First-principles data

Calculations on a Ta adatom on Fe(100) with r2SCAN+rVV10 (remark: this method missed its lab check on metal adatoms) yield an atomic adsorption energy with respect to the isolated atom (negative means binding) of -6.424 eV.
Calculations on ZrO2:(Ca,W) in the polar Pca2₁ phase, on 6.25% and 6.25% of cation sites respectively (σ = 0, Zr28Ca2W2O64 SQS (one configuration), homogeneous P reversal through Pbcm, O anions traversing the metal planes) with HSE06 on r2SCAN+rVV10 geometries yield a calculated band gap (at the transition state) of 3.94 eV.
With r2SCAN+rVV10, we obtain for a normal Si-O bond in the near-interface region of the SiO2/Si(001) stack (0.7 Å into the amorphous SiO2 from interface 1, total charge 0, reaction: among the atoms of Si-O + HF, a step that breaks F-H and forms Si-F and O-H) (remark: one path at one site in one model; the reactants have a lower arrangement; not checked against measurements) a ΔE_rxn of 0.55 eV.
With r2SCAN+rVV10, we obtain for the reaction InCH3(g) → InCH3* (adsorption of a growth species) on InN(11-20) surface without adsorbates (slab model with a 1.40 nm² lateral cell) (remark: not checked against measurements) an E_ads (negative for exothermic adsorption) of -2.50 eV.
With r2SCAN+rVV10, we obtain for a C atom (bonded to 3 H and C; C-C 1.51 Å) of intact adsorbed acetylacetone (enol) on clean Pt(111) surface (0.94 nm⁻² coverage) a minimum bond distance r_min(C–H) of 1.09 Å, a longest C–H bond of 1.10 Å and a perpendicular height above the outermost heavy atom of the adsorbate-free substrate of 3.1 Å.
Calculations on an F atom (bonded to 2 Cu of the surface; one of 2 alike) of reacted F2 (split into 2 × F (on Cu)) on bare Cu(100) (coverage 0.99 per nm²) with r2SCAN+rVV10 (remark: other products may be lower) yield a F–Cu(surf) bond length of 1.93 Å and a perpendicular height above the outermost heavy atom of the adsorbate-free substrate of 1.5 Å.
Calculations on the V_Al–B complex in TiAlN2 (#141) (3-fold N-coordinated B, single Ti-on-Al antisite, vacancy formation counted, reference states α-rhombohedral B and elemental Al) with RPBE on rescaled r2SCAN geometries (remark: not checked against measurements) yield a solution energy without ZPE correction of 2.19 eV.
With LAK with a full core hole on r2SCAN geometries, we obtain for an O atom (neighbours Ga at 1.82 Å (which has 4 O), Zn at 1.92 Å (4 O), Zn at 1.93 Å (4 O); 2.99 Å from the defect) at an O vacancy (charge 0; the missing O was bonded to 4 Zn; nearest metals Zn at 1.5 Å, Zn at 1.5 Å, Zn at 1.8 Å, Ga at 2.9 Å and Zn at 3.0 Å) in amorphous GaZnO_x (Ga/Zn = 1/2) (convolved with a 1 eV broadening function, energies calibrated on the observed peak of ZnO) (remark: not checked against measurements; a learned potential made the glass) an O K-edge σ_abs at peak 1 of 2 of 1.09 Mb and a peak absorption cross section at the oxygen K edge (2nd peak out of 2) of 0.35 Mb.
Calculations on an O vacancy neighboring a substitutional P impurity at the Si site in hafnon (HfSiO4) (charge -1, atom: Hf with 7 O at 1.99 to 2.36 Å, 2.3 Å from the defect) with r2SCAN ΔSCF (remark: such values missed their lab check, which had only other elements; the frozen core may make Hf's shifts 10 to 20% too large) yield a ΔBE(Hf 4f) vs. defect-free bulk of -0.97 eV, an initial-state contribution to the Hf 4f core-level shift relative to the perfect crystal of -0.72 eV and a screening contribution to the Hf 4f binding-energy shift with respect to the pristine crystal of -0.25 eV.
With DD-PBE0 on HSE06 geometries, we obtain for C on N's site next to Mg on B's site in BN (F-43m) (charge +1, spin 1/2, about C1 symmetry, nucleus: N with 3 B at 1.50 to 1.52 Å and 1 Mg at 1.86 Å, 2.91 Å from the atom with the most spin) (remark: probably depends on the cell's size) an isotropic part of the nitrogen-14 hyperfine tensor of 2.32 MHz, a ¹⁴N dipolar HFCC A_dip (A∥ = A_iso + 2A_dip) of 3.83 MHz, a C_Q(¹⁴N) of -2.53 MHz and a net spin within the atom's Voronoi cell of 0.063 electrons.
With PBEsol ΔSCF on r2SCAN geometries, we obtain for an O atom (bonded to 3 Hf at 2.08 to 2.16 Å and 1 Ti at 2.23 Å; 2.9 Å from the defect's centre; 2.2 Å into the monoclinic HfO2(010) from the electrode's outer plane) at an O vacancy (2.2 Å into the monoclinic HfO2(010) from the electrode's outer plane) in a stack of monoclinic HfO2(010) sandwiched between TiN(001) electrodes (remark: atoms' shifts narrowly missed their lab check; one small model of the interface; the stack has a lower, rebuilt form) a ΔBE (O 1s, same atom, with defect minus without) of -0.12 eV, an initial-state component of the O 1s CLS vs. the same atom in the defect-free cell of -0.03 eV and a final-state (screening) contribution to the O 1s binding energy shift relative to the same atom in the defect-free structure of -0.09 eV.
With HSE06 hybrid DFT, we obtain for Pt on Zr's site in monoclinic ZrO2 (P21/c) (charge -1, spin 1/2, about C1 symmetry, nucleus: O with 2 Zr at 1.99 to 2.07 Å and 1 Pt at 2.28 Å, 2.28 Å from the atom with the most spin) (remark: this charge is never the stable one) an a_iso(¹⁷O) of -111 MHz, a ¹⁷O anisotropic HFCC A_aniso (A∥ = A_iso + 2A_aniso) of -18.3 MHz, a C_Q(¹⁷O) of -3.02 MHz, an asymmetry parameter η of 0.23, a net spin within the atom's Voronoi cell of 0.123 electrons and a spin-up minus spin-down s occupation in the atom's PAW sphere of 0.013 electrons.
With rev-vdW-DF2//r2SCAN+rVV10, we obtain for the removal of one surface atom as Mo(g) on bare Mo(211) following nitrogen adsorption, 12.4 × 10¹⁴ cm⁻² N added (periodic surface cell, 0.97 nm² in area) (remark: not checked against measurements; a rebuilt layer, which a real surface needn't reach; an upper bound; its electronic state is in doubt; r2SCAN+rVV10's magnetism here may be an artefact) a lowest removal energy found among the sites, with any ligands supplied by the surface of 8.07 eV.
With rev-vdW-DF2 on r2SCAN+rVV10 geometries, we obtain for the reaction Si-O + HF → Si-F + H-O of one molecule with one Si-O bond in La2Si2O7 glass (for cleavage of one typical 1.61 Å bond between the Si under attack (bound to 4 O) and the departing O (bound to 1 Si and 3 La, at 94°, 96° and 145° to that bond)) (remark: the same calculation in r2SCAN+rVV10 missed its lab check on reaction energies; a learned potential made the glass; other bonds change too; the search is unsure in glasses with a metal; the attacked bond doesn't fully break) a ΔE_r with respect to the isolated gas molecule and the empty glass host (exothermic if < 0) of 0.63 eV.
Calculations on Li on Mg's site in Mg3CdTe4 (P-43m) (an ordered alloy) with HSE06 hybrid DFT (remark: spin-orbit coupling matters here, and is left out; the host's gap may be too narrow; not checked against measurements) yield a (−1/+1) thermodynamic transition level above the valence band edge of 0.41 eV and a (−1/+1) thermodynamic transition level below the conduction band edge of 2.34 eV.
Calculations on an O atom (in O2; bonded to O, and to As of the surface) of reacted O3 (split into O2 (on As and Ga) and O (on As and Ga)) on bare In0.5Ga0.5As(110) (coverage 0.69 per nm²) with r2SCAN ΔSCF on r2SCAN+rVV10 geometries (remark: not checked against measurements; the alloy is an ordered stand-in; other products may be lower; less sure, as electrons probably drifted into a level that the hole pulls down) yield an O 1s BE shift (reference: O attached to O in O3 vapor) of -5.20 eV and an O 1s binding-energy shift due to final-state effects (relative to O bonded to O in O3 gas) of -3.80 eV.
Calculations on a bilayer of PtSSe (S-Pt-Se from the bottom) on GaS with its upper layer shifted 5/6 of the cell's long diagonal from AbbA AcB stacking (sites lettered from the bottom, anions in capitals, strained to a common lattice, AbbA BaC is at 1/3) with r2SCAN+rVV10 (remark: not checked against measurements) yield an E − E(AbbA BaC) of 48.23 meV per unit cell, a perpendicular distance between facing atomic planes of neighbouring layers of 3.464 Å and a change in electrostatic potential from the bottom vacuum to the top vacuum of 624.8 mV.
With rev-vdW-DF2, we obtain for the reaction Ni(tmeda)Cl2* + AlI2* → Ni(tmeda)Cl* + AlClI2* on Al-terminated NiAl(100) (tmeda: tetramethylethylenediamine) (remark: this method missed its lab check; an adsorbate has partly split; the barrier may be far too high, as the path may not begin at the reactant's lowest pose; only an estimate, as no saddle converged; further bonds break past the saddle) a ΔE‡ from the separately adsorbed reactants of 1.20 eV.
Calculations on a (001) slab of ZrO2 in the monoclinic P21/c phase between shorted Rh(110) capacitor plates (8 cation planes thick, polar-phase lattice imposed, twofold axis a aligned with the polar phase's long axis, fcc rhodium strained to the film, atomically sharp single-domain model) with RPBE on r2SCAN+rVV10 geometries (remark: not checked against measurements) yield an OOP electric field magnitude in the film of 0.0 MV/cm.
Calculations on H in an interstitial position neighboring an O vacancy in ordered Hf0.5Zr0.5O2 (#7) (at an O site coordinated by 2 Hf and 2 Zr (mean distance 2.19 Å), magnetic moment 0 μB in charge state -1 and 1 μB in charge state -2, metastable configuration in charge state -2) with HISS (remark: the host also self-traps holes; such values missed their lab check) yield a photon energy of vertical emission on hole capture at charge -2, if radiative of 5.16 eV.
Calculations on a substitutional Zn impurity at the N site in MoN (#62) (chemical potentials bounded by the elemental phases or spontaneous vacancy formation, competing compounds not considered) with r2SCAN meta-GGA (remark: not checked against measurements; the perfect host can distort, which makes this less sure) yield a solution energy of Zn under Mo-rich conditions, relative to bulk Zn of 4.65 eV and a solution energy of Zn under N-rich conditions, relative to bulk Zn of 5.68 eV.
Calculations on substitutional Tc in cubic diamond (C) (charge +1, spin 1, about Td symmetry, nucleus: C with 4 C at 1.54 Å, 3.57 Å from the atom with the most spin, mean of 6 alike) with HSE06 hybrid DFT yield a ¹³C hyperfine tensor eigenvalue with the smallest absolute value of -0.32 MHz, a ¹³C hyperfine tensor eigenvalue with the second-largest absolute value of -0.33 MHz, a ¹³C hyperfine tensor eigenvalue with the largest absolute value of 1.04 MHz and a core-polarization correction to the ¹³C Fermi-contact hyperfine coupling of -0.01 MHz.
Calculations on a C atom (bonded to 3 H and Si; one of 3 alike) of intact adsorbed SiMe3(OMe) on fluorinated monoclinic HfO2(-111), with 18.3 F per nm² (coverage 0.76 per nm²) with r2SCAN on r2SCAN+rVV10 geometries (remark: the surface is metastable, as it has a lower form; a bond of the surface opens) yield a ground-state QTAIM charge of C of -0.79 e, a Q_Bader of C (final state, incl. core-hole charge) of -1.40 e, a ΔN_Bader of the adsorbate (core-hole state minus ground state, overestimates charge transfer) of 0.06 and a max–min spread in initial-state C 1s chemical shifts among like atoms of 0.45 eV.
With G0W0@ωB97X-D3(BJ)//ωB97X-D3(BJ), we obtain for gaseous HF (name: hydrogen fluoride) (remark: not checked against measurements) a binding energy of occupied level 3, counted from the highest, with levels of like energy grouped of 38.7 eV.
With HSE06 on r2SCAN geometries, we obtain for interstitial fluorine at an a-type threading edge dislocation (TED) in GaN (#186) (Burgers vector 1/3⟨11-20⟩, line along [0001], glide plane (1-100), core structure: 8 ring, one defect per 10.4 Å of line) (remark: the same calculation in r2SCAN missed its lab check in Si; the clean core has a lower form, which was corrected for; the core shifts or is rebuilt, so it depends on the defects' spacing) an E_b to the dislocation (E_b > 0 attractive), E_F − E_VBM = 0.65 eV of 3.87 eV and an E_b to the dislocation (E_b > 0 attractive), E_F − E_VBM = 2.84 eV of 3.92 eV.
With HSE06 hybrid DFT, we obtain for an O vacancy neighboring a substitutional Zr impurity at the La site in A-type La2O3 (charge +2, spin 1/2, on the O site with 4 La at a mean 2.39 Å, about C3v symmetry, nucleus: Zr with 6 O at 2.14 to 2.18 Å, part of the defect, 4.04 Å from the atom with the most spin) (remark: hardly checked against measurements for such a metal; the isotropic part is numerically unsure by about 3 MHz; the isotropic part lacks core polarization) an a_iso(⁹¹Zr) of 4.67 MHz.
With TASK, we obtain for N on O's site near the interface of Al2O3 on Al0.25Ga0.75N(0001) (1.0 Å into the amorphous Al2O3 from interface 1, the Ga face, (0001), of Al0.25Ga0.75N against Al2O3, at a site bonded to 2 Al + 1 Ga) (remark: one site in one model; shallow levels aren't counted; a nearby site is lower; a lower state of another sort isn't counted; includes a wider rearrangement of the stack) a lowest-energy charge state with the Fermi level at the Al0.25Ga0.75N valence band edge of 3 e and an equilibrium charge state with E_F at the conduction band edge of Al0.25Ga0.75N of -1 e.
With r2SCAN meta-GGA, we obtain for an O atom (bonded to 2 In and 1 Zn; to 3 In and 1 Zn without the defect; 2.84 Å from the defect) at an O vacancy (charge +2; the missing O was bonded to 1 In and 2 Zn; nearest metals In at 2.2 Å, Zn at 2.7 Å, Zn at 2.8 Å, Zn at 2.8 Å and Zn at 3.0 Å) in amorphous In-Ga-Zn oxide (In:Ga:Zn = 5:1:6) (remark: not checked against measurements; a learned potential made the glass; includes a lasting rearrangement of the glass; without the cell's charged background, about 0.2 eV higher per unit of positive charge; with the core hole its sign may differ) an initial-state O 1s core-level shift (CLS) from the mean O binding energy in the defect-free film of 0.04 eV and an initial-state O 1s core-level binding energy shift relative to the same atom in the defect-free structure of -0.04 eV.
Calculations on B interstitial migration in CoSi2 (#225) (B on a Co site with the Co atom pushed out at rest, highest saddle for 3D diffusion, B coordinated by 2 Co and 3 Si, host Si displaced from lattice sites) with r2SCAN meta-GGA yield a closest B-Co contact of 1.81 Å, a closest B-Si contact of 1.86 Å, an off-center displacement of B from the vacancy at the nearest ideal Si site of 0.98 Å and a B jump distance of 1.23 Å.
Calculations on a substitutional Ba impurity at the Mo site in 2H-MoSe2 (#194) with DD-RSH-CAM (remark: a charge may not be stable; a further charge may be stable) yield a most positive stable charge state of 1 e and a lowest stable net charge of -2 e.
Calculations on the metal atom (of those within 4 Å) whose 1s level changes most at an O vacancy (charge +2) in a-InGaZnO (In:Ga:Zn = 1:1:2) with LAK ΔSCF on r2SCAN geometries (remark: not checked against measurements; a learned potential made the glass; without the cell's charged background, about 0.2 eV higher per unit of positive charge; some sites aren't minima in HSE06; most sites include a lasting rearrangement of the glass) yield a ΔE_B(Ga 2p) relative to the Ga average in the defect-free film (mean of 6 sites where the atom is Ga) of 0.54 eV, a minimum Ga 2p core-level binding-energy shift over 6 Ga sites (relative to the Ga mean in the defect-free film) of 0.26 eV and a Ga 2p BE shift vs. the defect-free film's Ga mean (highest of 6 sites occupied by Ga) of 1.03 eV.
With r2SCAN meta-GGA, we obtain for interstitial-type O defect near the boundary of non-crystalline HfO2 on non-crystalline InGaZnO4 (0.8 Å into the amorphous InGaZnO4 from interface 2, bonded to 1 Hf + 1 In + 1 O at charge +1, bonded to 1 Ga + 2 Hf at charge -2) (remark: one site in one model; one charge is only metastable; the glass itself may hold the carrier; includes a wider rearrangement of the stack; not converged with the cell's size; the same calculation in HSE06 missed its lab check) a 0/-2 trap level above the valence band edge of amorphous InGaZnO4 of 1.72 eV.